Simulation summary

Zn6S4SeTe (space group P3m1) by SevenNet-0 (machine-learned potential) → Voigt–Reuss–Hill shear modulus 23.08 GPa, Hill-averaged Young's modulus 61.67 GPa, elastic constant C11 95.29 GPa, elastic constant C12 50.17 GPa, elastic constant C13 41.45 GPa, elastic constant C33 106.4 GPa
ordered InSe0.5S0.5, free-standing 2D crystal, +2% uniaxial strain in its plane, at right angles to a shortest lattice vector by DFT-LDA → ionization potential (IP) 6.3 eV
monoclinic ordered Ga0.5Al0.5P0.375As0.625 (space group Pm), +1.6% uniaxial strain along [010], other dimensions held by PET-OMat-S (machine-learned potential) → strain energy 2.219 meV per atom, uniaxial normal stress (compression negative) 1.946 GPa
monoclinic cobalt metagermanate (space group C2/c), no spin by PBEsol+U (remark: doubtful: it includes the strain energy of another functional's geometry) → total energy with respect to the ferromagnetically initialised solution 1508 meV per Co atom